First-principles data

Crystal & Symmetry & Case & Functional & Remark & Quadrupole coupling eQVzz/h of ¹⁷O [MHz] \\
\hline
HfSiO$_4$ & I4$_1$/amd & point defect Vac$_{O}$, charge +1, spin 1/2, about Cs symmetry, nucleus: O with 1 Si at 1.66 Å and 2 Hf at 2.14 to 2.26 Å, 3.88 Å from the atom with the most spin & PBEsol on HSE06 geometries & this charge is never the stable one; the sign means little, as η is near 1 & 3.47 \\